DFT results

Task: estimate the MS0 result for a (001) slab of FrSnTe3 [P-1] (7.1-Å-thick slab).
Answer: ionization energy 3.60 eV

Q: What does rMS-RPBEl give for Au substituting for Rh in RhCoCuAl3 [C2] (1 in 4)?
A: The electronic density of states near the Fermi level (within about 0.4 eV) is 0.419 states/eV per atom.

Q: What does SOGGA give for a (101) slab of NbAu4 [I4/mmm] (8.6-Å-thick slab)?
A: The theoretical band-gap energy is 0.00 eV.

Q: What does r²SCAN+D4 give for Zn4SSe3 [P-43m]?
A: The theoretical max. energy gap near EF is 2.061 eV and the theoretical energy of the lowest unoccupied state relative to the highest occupied state is 2.061 eV.

Task: estimate the r2SCAN result for a neutral missing Cd atom (v_Cd) in LaPdCd [P31m] (27-atom supercell).
Answer: mean outward relaxation of the nearest neighbours around the defect 0.001 angstrom and max. displacement of host atoms 0.136 angstrom

Task: estimate the HSE06 result for a (10-10) slab of PdAu3 [P63/mmc] (9.8-Å-thick slab).
Answer: electronic density of states near the Fermi level (within about 0.2 eV) 0.246 states/eV per atom

Task: estimate the r2SCAN result for ZrPd12Bi3 [P4/mmm].
Answer: a-axis lattice constant 4.068 angstrom and unit-cell edge length c 16.37 angstrom

Q: What does r²SCAN+SOC give for the (100) surface of In5PAs4 [I4/mmm] (7.9 Å film) (remark: doubtful: it includes the strain energy of another functional's geometry)?
A: The γ_surf is 0.56 J/m2.